DFT results

According to HSEsol, FeVNb in Imma has a volume of 13 A^3/atom.